Calculated properties

r²SCAN run on Nb3Ta10 (P-1), pressure: 3 GPa finished: first-shell Nb bond distance (max.) = 2.854 Å, relative volume change = -1.475 %
r²SCAN run on Ta3NbN4 (Imm2) finished: first-shell Nb bond distance (max.) = 2.242 Å
r²SCAN run on B8NbV7 (C2), biaxially strained by +3% in the (001) plane finished: first-shell Nb bond distance (max.) = 2.464 Å, perpendicular strain ε⊥ along the (001) normal = -0.898 %
r²SCAN run on C4NbW2Zr (C2/m), biaxially strained by +2.4% in the (001) plane finished: first-shell Nb bond distance (max.) = 2.290 Å, perpendicular strain ε⊥ along the (001) normal = -1.409 %